[GGA-PBEsol] cubic AlCo₂Fe (No. 225), point defect Ag_Fe, substitution level 1/8: energy of substitution = 1.85 eV
[r2SCAN meta-GGA] Ti4SnSiN2 (P-6m2), Cl substituting for N, 1 in 8 (remark: doubtful): energy of substitution = 4.10 eV
[BEEF-vdW] hexagonal NTa₂ (No. 162), point defect Ge_Ta, substitution level 1/18: energy of substitution = 3.05 eV
[rev-vdW-DF2] cubic Co₄MnY (No. 216), point defect Re_Mn, substitution level 1/4 (remark: doubtful: it includes the strain energy of another functional's geometry): energy of substitution = 1.06 eV
[PET-MAD-S 1.6 (machine-learned potential)] luzonite AsCu₃S₄, point defect Zn_As, substitution level 1/5: energy of substitution = -1.03 eV
[MS2] rutile-type O₂Ru, point defect Si_O, substitution level 1/16 (remark: doubtful: it includes the strain energy of another functional's geometry): energy of substitution = 5.99 eV
[HSE06 hybrid DFT] Na3Sn2F6Cl (R-3c), Bi substituting for Sn, 1 in 4 (remark: doubtful: it includes the strain energy of another functional's geometry): energy of substitution = 1.82 eV
[BEEF-vdW] rhombohedral Sb (No. 166), point defect Ti_Sb, substitution level 1/32 (remark: doubtful: it includes the strain energy of another functional's geometry): energy of substitution = 1.09 eV
[GGA-PBEsol] monoclinic As₄Ba₃Pt (No. 12), point defect Co_Pt, substitution level 1/5 (remark: doubtful): energy of substitution = 1.03 eV
[PET-OMat-S (machine-learned potential)] trigonal As₂Ga₂InP (No. 156), point defect C_P (site 2 of 2), substitution level 1/8: energy of substitution = 2.97 eV
[DFT-LDA] monoclinic AsS₂ (No. 4), point defect Si_S (site 1 of 8), substitution level 1/16 (remark: doubtful: it includes the strain energy of another functional's geometry): energy of substitution = 1.85 eV
[PET-OMAD-S (machine-learned potential)] monoclinic Bi₂LaPd (No. 12), point defect Mg_Bi (4-fold site), substitution level 1/16: energy of substitution = 0.00 eV